Simulation summary

Al3Ga2N4P [R3m, #160] was studied in r2SCAN meta-GGA, where its DOS within ~0.4 eV of EF equals 0.062 states/eV per atom.
Cu3SbTe4 [Pmn2_1, #31] was studied in DFT (PBEsol), where its incompressibility equals 57 GPa.
Within r2SCAN+rVV10, GeSb2Sc2SnTe8 [Pm, #6] is found to have a ΔEf of -0.6 eV/atom.
An ultrathin sheet of Se2Te was studied in HSE12, where its electron affinity χ equals 5.0 eV.
Within HSE06 hybrid DFT, P4SiSnZn2 [C2, #5] is found to have a cell volume per atom of 21 Å³/atom.
An ultrathin sheet of I2Se2Zr [C2/m, #12] (1-layer slab) was studied in DFT-LDA, where its electron affinity χ equals 4.7 eV.
Within HSE06 hybrid DFT, a neutral S-on-Sn antisite (S_Sn) in PtS7Sn3Te [R3m, #160] (supercell size: 24 atoms, reference: pure elements) is found to have a defect formation enthalpy ΔHf of 2.9 eV.
CsAlBiH [P3m1] was studied in HISS+SOC, where its cell volume per atom equals 30 Å³/atom.
Within OFR2, Ta substituting for Pt in NbSnPtS6 [P3m1] (1 in 4) (remark: doubtful: it includes the strain energy of another functional's geometry) is found to have a substitution energy of -1.1 eV.
A neutral F-site vacancy (V_F) (4-fold site) in CCsF3O [P2_1/c, #14] (24-site supercell) was studied in r2SCAN meta-GGA (remark: doubtful), where its theoretical largest energy gap near the Fermi level equals 2.760 eV.
Within HSE06+D3, Hf3Se10TiZr [Cm, #8] is found to have a theoretical bandgap energy of 0.8 eV.
Within r2SCAN+D3(BJ)-ATM, Pd substituting for Ag in Au5AgGa2 [I4/mcm] (1 in 4) is found to have a DOS within ~0.4 eV of EF of 0.248 states/eV per atom.